Computed values

LaPdCd2 (space group Cmcm); r2SCAN; r2SCAN resistivity of a square wire of width 8 nm at 300 K, including any spin-orbit correction 32.0 μΩ·cm; electron mean free time in the Drude model at 300 K 13.0 fs; phonon contribution to the resistivity at 77 K from Ziman's formula with the r2SCAN functional and any spin-orbit coupling (SOC) correction 6.59 μΩ·cm; unscreened plasma frequency ωp from the r²SCAN functional 3.47 eV; r2SCAN phonon-limited temperature coefficient of resistivity α at 300 K with any correction for spin-orbit coupling 0.343 % per K; ρ_max/ρ_min over directions (r2SCAN, SOC-corrected where applicable) 2.93
Zr2GaN (space group P63/mmc); r2SCAN; r2SCAN resistivity of a square wire of width 8 nm at 300 K, including any spin-orbit correction 44.5 μΩ·cm; Drude momentum relaxation time of electrons at 300 K in r2SCAN, with any spin-orbit coupling correction included 10.2 fs; phonon contribution to the resistivity at 77 K from Ziman's formula with the r2SCAN functional and any spin-orbit coupling (SOC) correction 4.53 μΩ·cm; plasma frequency (r2SCAN, with any SOC correction) 4.04 eV; r2SCAN phonon-limited temperature coefficient of resistivity α at 300 K with any correction for spin-orbit coupling 0.378 % per K; ρ_max/ρ_min over directions (r2SCAN, SOC-corrected where applicable) 1.18
InNbS2 (space group P-6m2); r2SCAN; r2SCAN resistivity of a square wire of width 8 nm at 300 K, including any spin-orbit correction 83.0 μΩ·cm; Drude momentum relaxation time of electrons at 300 K in r2SCAN, with any spin-orbit coupling correction included 7.0 fs; phonon contribution to the resistivity at 77 K from Ziman's formula with the r2SCAN functional and any spin-orbit coupling (SOC) correction 13.96 μΩ·cm; unscreened plasma frequency ωp from the r²SCAN functional 3.14 eV; r2SCAN phonon-limited temperature coefficient of resistivity α at 300 K with any correction for spin-orbit coupling 0.358 % per K; ρ_max/ρ_min over directions (r2SCAN, SOC-corrected where applicable) 1.09
SmCu4P2 (space group P42/mnm); r2SCAN; r2SCAN resistivity of a square wire of width 8 nm at 300 K, including any spin-orbit correction 35.6 μΩ·cm; Drude momentum relaxation time of electrons at 300 K in r2SCAN, with any spin-orbit coupling correction included 13.9 fs; phonon contribution to the resistivity at 77 K from Ziman's formula with the r2SCAN functional and any spin-orbit coupling (SOC) correction 2.76 μΩ·cm; plasma frequency (r2SCAN, with any SOC correction) 4.19 eV; r2SCAN phonon-limited temperature coefficient of resistivity α at 300 K with any correction for spin-orbit coupling 0.377 % per K; ρ_max/ρ_min over directions (r2SCAN, SOC-corrected where applicable) 1.12
SrPd2P2 (space group I4/mmm); r2SCAN; r2SCAN resistivity of a square wire of width 8 nm at 300 K, including any spin-orbit correction 23.2 μΩ·cm; Drude momentum relaxation time of electrons at 300 K in r2SCAN, with any spin-orbit coupling correction included 8.4 fs; phonon contribution to the resistivity at 77 K from Ziman's formula with the r2SCAN functional and any spin-orbit coupling (SOC) correction 4.45 μΩ·cm; plasma frequency (r2SCAN, with any SOC correction) 4.96 eV; phonon-limited TCR at 300 K 0.356 % per K; ρ_max/ρ_min over directions (r2SCAN, SOC-corrected where applicable) 2.62
MgTi4N5 (space group I4/m); r2SCAN; r2SCAN resistivity of a square wire of width 8 nm at 300 K, including any spin-orbit correction 21.0 μΩ·cm; Drude momentum relaxation time of electrons at 300 K in r2SCAN, with any spin-orbit coupling correction included 7.8 fs; phonon contribution to the resistivity at 77 K from Ziman's formula with the r2SCAN functional and any spin-orbit coupling (SOC) correction 1.50 μΩ·cm; plasma frequency (r2SCAN, with any SOC correction) 5.09 eV; phonon-limited TCR at 300 K 0.458 % per K; ρ_max/ρ_min over directions (r2SCAN, SOC-corrected where applicable) 1.93
Ti2GaSi3 (space group Amm2); r2SCAN; r2SCAN resistivity of a square wire of width 8 nm at 300 K, including any spin-orbit correction 27.7 μΩ·cm; Drude momentum relaxation time of electrons at 300 K in r2SCAN, with any spin-orbit coupling correction included 20.6 fs; phonon contribution to the resistivity at 77 K from Ziman's formula with the r2SCAN functional and any spin-orbit coupling (SOC) correction 1.39 μΩ·cm; plasma frequency (r2SCAN, with any SOC correction) 3.58 eV; phonon-limited TCR at 300 K 0.417 % per K; ρ_max/ρ_min over directions (r2SCAN, SOC-corrected where applicable) 2.95
Ca3Rh4Ga4 (space group I-43m); r2SCAN; r2SCAN resistivity of a square wire of width 8 nm at 300 K, including any spin-orbit correction 136.0 μΩ·cm; electron mean free time in the Drude model at 300 K 20.11 fs; phonon contribution to the resistivity at 77 K from Ziman's formula with the r2SCAN functional and any spin-orbit coupling (SOC) correction 13.00 μΩ·cm; unscreened plasma frequency ωp from the r²SCAN functional 1.84 eV; r2SCAN phonon-limited temperature coefficient of resistivity α at 300 K with any correction for spin-orbit coupling 0.354 % per K; ρ_max/ρ_min over directions (r2SCAN, SOC-corrected where applicable) 1.00
Ba2Nb5O9 (space group P4/mmm); r2SCAN; r2SCAN resistivity of a square wire of width 8 nm at 300 K, including any spin-orbit correction 39.4 μΩ·cm; electron mean free time in the Drude model at 300 K 21.7 fs; phonon contribution to the resistivity at 77 K from Ziman's formula with the r2SCAN functional and any spin-orbit coupling (SOC) correction 1.65 μΩ·cm; unscreened plasma frequency ωp from the r²SCAN functional 3.08 eV; r2SCAN phonon-limited temperature coefficient of resistivity α at 300 K with any correction for spin-orbit coupling 0.451 % per K; ρ_max/ρ_min over directions (r2SCAN, SOC-corrected where applicable) 6.37
B2 RhGa; r2SCAN; r2SCAN resistivity of a square wire of width 8 nm at 300 K, including any spin-orbit correction 38.3 μΩ·cm; Drude momentum relaxation time of electrons at 300 K in r2SCAN, with any spin-orbit coupling correction included 13.7 fs; phonon contribution to the resistivity at 77 K from Ziman's formula with the r2SCAN functional and any spin-orbit coupling (SOC) correction 2.35 μΩ·cm; plasma frequency (r2SCAN, with any SOC correction) 5.28 eV; r2SCAN phonon-limited temperature coefficient of resistivity α at 300 K with any correction for spin-orbit coupling 0.352 % per K; ρ_max/ρ_min over directions (r2SCAN, SOC-corrected where applicable) 1.00
Mo3B4 (space group Immm); r2SCAN; r2SCAN resistivity of a square wire of width 8 nm at 300 K, including any spin-orbit correction 27.6 μΩ·cm; Drude momentum relaxation time of electrons at 300 K in r2SCAN, with any spin-orbit coupling correction included 5.5 fs; phonon contribution to the resistivity at 77 K from Ziman's formula with the r2SCAN functional and any spin-orbit coupling (SOC) correction 2.65 μΩ·cm; plasma frequency (r2SCAN, with any SOC correction) 6.15 eV; r2SCAN phonon-limited temperature coefficient of resistivity α at 300 K with any correction for spin-orbit coupling 0.405 % per K; resistivity anisotropy ρ_max/ρ_min 1.46
BaCu2Ge (space group Pmmn); r2SCAN; r2SCAN resistivity of a square wire of width 8 nm at 300 K, including any spin-orbit correction 42.3 μΩ·cm; Drude momentum relaxation time of electrons at 300 K in r2SCAN, with any spin-orbit coupling correction included 16.0 fs; phonon contribution to the resistivity at 77 K from Ziman's formula with the r2SCAN functional and any spin-orbit coupling (SOC) correction 6.65 μΩ·cm; plasma frequency (r2SCAN, with any SOC correction) 3.01 eV; r2SCAN phonon-limited temperature coefficient of resistivity α at 300 K with any correction for spin-orbit coupling 0.348 % per K; resistivity anisotropy ρ_max/ρ_min 5.00
Pd8In2As (space group P4/mmm); r2SCAN; r2SCAN resistivity of a square wire of width 8 nm at 300 K, including any spin-orbit correction 33.9 μΩ·cm; Drude momentum relaxation time of electrons at 300 K in r2SCAN, with any spin-orbit coupling correction included 26.7 fs; phonon contribution to the resistivity at 77 K from Ziman's formula with the r2SCAN functional and any spin-orbit coupling (SOC) correction 2.24 μΩ·cm; plasma frequency (r2SCAN, with any SOC correction) 3.91 eV; r2SCAN phonon-limited temperature coefficient of resistivity α at 300 K with any correction for spin-orbit coupling 0.351 % per K; ρ_max/ρ_min over directions (r2SCAN, SOC-corrected where applicable) 1.60
Y5Al2O2 (space group Imma); r2SCAN; r2SCAN resistivity of a square wire of width 8 nm at 300 K, including any spin-orbit correction 105.3 μΩ·cm; Drude momentum relaxation time of electrons at 300 K in r2SCAN, with any spin-orbit coupling correction included 9.7 fs; ρph(77 K) from Ziman's resistivity formula 23.76 μΩ·cm; plasma frequency (r2SCAN, with any SOC correction) 2.01 eV; r2SCAN phonon-limited temperature coefficient of resistivity α at 300 K with any correction for spin-orbit coupling 0.357 % per K; ρ_max/ρ_min over directions (r2SCAN, SOC-corrected where applicable) 2.23
Sc2BC2 (space group I4/mmm); r2SCAN; r2SCAN resistivity of a square wire of width 8 nm at 300 K, including any spin-orbit correction 19.0 μΩ·cm; Drude momentum relaxation time of electrons at 300 K in r2SCAN, with any spin-orbit coupling correction included 16.2 fs; phonon contribution to the resistivity at 77 K from Ziman's formula with the r2SCAN functional and any spin-orbit coupling (SOC) correction 0.92 μΩ·cm; plasma frequency (r2SCAN, with any SOC correction) 3.86 eV; r2SCAN phonon-limited temperature coefficient of resistivity α at 300 K with any correction for spin-orbit coupling 0.493 % per K; resistivity anisotropy ρ_max/ρ_min 2.49
Sc4TiN5 (space group I4/m), spin-orbit: if heavy; r2SCAN; r2SCAN resistivity of a square wire of width 8 nm at 300 K, including any spin-orbit correction 39.2 μΩ·cm
TiNb3C4 (space group Cmmm); r2SCAN; r2SCAN resistivity of a square wire of width 8 nm at 300 K, including any spin-orbit correction 27.7 μΩ·cm; Drude momentum relaxation time of electrons at 300 K in r2SCAN, with any spin-orbit coupling correction included 5.2 fs; ρph(77 K) from Ziman's resistivity formula 2.24 μΩ·cm; plasma frequency (r2SCAN, with any SOC correction) 6.46 eV; r2SCAN phonon-limited temperature coefficient of resistivity α at 300 K with any correction for spin-orbit coupling 0.429 % per K; ρ_max/ρ_min over directions (r2SCAN, SOC-corrected where applicable) 1.00
SrPdIn2 (space group Cmcm), spin-orbit: if heavy; r2SCAN; r2SCAN resistivity of a square wire of width 8 nm at 300 K, including any spin-orbit correction 31.7 μΩ·cm
Mg3Rh4B2 (space group P2/m); r2SCAN; r2SCAN resistivity of a square wire of width 8 nm at 300 K, including any spin-orbit correction 30.1 μΩ·cm; Drude momentum relaxation time of electrons at 300 K in r2SCAN, with any spin-orbit coupling correction included 21.2 fs; phonon contribution to the resistivity at 77 K from Ziman's formula with the r2SCAN functional and any spin-orbit coupling (SOC) correction 2.10 μΩ·cm; plasma frequency (r2SCAN, with any SOC correction) 3.92 eV; r2SCAN phonon-limited temperature coefficient of resistivity α at 300 K with any correction for spin-orbit coupling 0.388 % per K; resistivity anisotropy ρ_max/ρ_min 1.21
SmPdIn (space group P-62m); r2SCAN; r2SCAN resistivity of a square wire of width 8 nm at 300 K, including any spin-orbit correction 48.4 μΩ·cm; Drude momentum relaxation time of electrons at 300 K in r2SCAN, with any spin-orbit coupling correction included 5.7 fs; ρph(77 K) from Ziman's resistivity formula 14.22 μΩ·cm; plasma frequency (r2SCAN, with any SOC correction) 3.53 eV; r2SCAN phonon-limited temperature coefficient of resistivity α at 300 K with any correction for spin-orbit coupling 0.344 % per K; ρ_max/ρ_min over directions (r2SCAN, SOC-corrected where applicable) 2.36
Sc3Rh4Zn (space group R-3m); r2SCAN; r2SCAN resistivity of a square wire of width 8 nm at 300 K, including any spin-orbit correction 27.3 μΩ·cm; Drude momentum relaxation time of electrons at 300 K in r2SCAN, with any spin-orbit coupling correction included 35.5 fs; phonon contribution to the resistivity at 77 K from Ziman's formula with the r2SCAN functional and any spin-orbit coupling (SOC) correction 0.97 μΩ·cm; plasma frequency (r2SCAN, with any SOC correction) 4.54 eV; phonon-limited TCR at 300 K 0.368 % per K; ρ_max/ρ_min over directions (r2SCAN, SOC-corrected where applicable) 1.03
Sc3SeS2 (space group P63mc), spin-orbit: if heavy; r2SCAN; r2SCAN resistivity of a square wire of width 8 nm at 300 K, including any spin-orbit correction 60.9 μΩ·cm
TiNbAl2Ge2 (space group Amm2), spin-orbit: if heavy; r2SCAN; r2SCAN resistivity of a square wire of width 8 nm at 300 K, including any spin-orbit correction 34.6 μΩ·cm
EuGe2-type CaSi2; r2SCAN; r2SCAN resistivity of a square wire of width 8 nm at 300 K, including any spin-orbit correction 55.7 μΩ·cm; Drude momentum relaxation time of electrons at 300 K in r2SCAN, with any spin-orbit coupling correction included 23.6 fs; phonon contribution to the resistivity at 77 K from Ziman's formula with the r2SCAN functional and any spin-orbit coupling (SOC) correction 2.77 μΩ·cm; plasma frequency (r2SCAN, with any SOC correction) 2.97 eV; r2SCAN phonon-limited temperature coefficient of resistivity α at 300 K with any correction for spin-orbit coupling 0.398 % per K; ρ_max/ρ_min over directions (r2SCAN, SOC-corrected where applicable) 1.62